clean (010) face of orthorhombic NiSi (Pnma, shortest axis b), Si atom (in SiH3; bonded to 3 H, and to 2 Ni and Si of the surface) of reacted SiH4 (split into SiH3 (on Ni and Si) and H (on Si)), at a coverage of 0.89/nm² by r²SCAN ΔSCF on r²SCAN+rVV10 geometries (remark: not checked against measurements; the thin slab distorts; the surface is metastable, as it has a lower form; other products may be lower) → ΔEB(Si 2p3/2) relative to Si bound to 4 H in SiH4(g), with the adsorbate-free work function φ added to the Fermi-referenced EB -2.24 eV, initial-state (IS) shift of the Si 2p3/2 core-electron binding energy from that of Si attached to 4 H in gaseous SiH4, corrected by adding the adsorbate-free surface's work function 1.42 eV, screening contribution ΔE_scr to the Si 2p3/2 XPS shift from Si with 4 H nearest neighbours in SiH4 vapour, after adding the surface's pre-adsorption work function -3.66 eV
amorphous SiO2 with 4.1 OH per nm², Si atom (in a molecule with no bond to the surface; bonded to 3 O and C) of intact adsorbed SiPh(OMe)3, coverage 0.69 per nm² by HSE06 ΔSCF on r²SCAN+rVV10 geometries (remark: not checked against measurements; one small patch, and a learned potential made the glass; the surface is metastable, as it has a lower form) → core-level Si 2p3/2 binding-energy shift (relative to Si bonded to 3 O and C in gaseous SiPh(OMe)3) 0.40 eV